DFT results

## GaAl2As3 (P63mc), (10-10) surface, 3.5 Å film
HSE06 results
calculated band gap: 2.9 eV

## rhombohedral ScIn<sub>3</sub>GaN<sub>5</sub> (scandium indium gallium nitride) (R3m, No. 160), (11-20) face, t<sub>film</sub> = 6.9 Å
r2SCAN+rVV10 results
ionization potential: 5.1 eV

## monoclinic Rb<sub>2</sub>CaZn<sub>2</sub>S<sub>4</sub> (rubidium calcium zinc sulfide) (C2/m, No. 12)
HSE06 results
lattice constant a: 15.45 Å
lattice constant b: 4.016 Å
lattice constant c: 7.830 Å
density: 3.405 g/cm³
mean distance to the nearest neighbour: 2.617 Å
β of the conventional cell: 109.3 °

## V6AlGe (Pm-3), Pb substituting for Ge, 1 in 4
PBEsol results
substitution energy: 2.2 eV

## hexagonal Au<sub>3</sub>Cu intermetallic (P6<sub>3</sub>/mmc, No. 194)
WC results
formation energy: 0.0 eV per atom
experiment: Au3Cu (phase not stated): formation enthalpy -16.1 kJ/mol (298 K)

## tetragonal BaAuIn<sub>2</sub>Ge (barium gold indium germanide) (I4mm, No. 107), neutral In-on-Au antisite (In<sub>Au</sub>), calculated in a cell of 25 atoms
rev-vdW-DF2 results
density of states within about 0.4 eV of the Fermi level: 0.333 states/eV per atom

## trigonal RhCo<sub>3</sub>Ni<sub>2</sub> intermetallic (P3m1, No. 156), (11-20) face, t<sub>film</sub> = 3.8 Å
HSE06 results
calculated band gap: 0.0 eV

## monoclinic Ni<sub>2</sub>AgSn<sub>4</sub> intermetallic (C2/m, No. 12)
SOGGA11 results
density of states within about 0.4 eV of the Fermi level: 0.365 states/eV per atom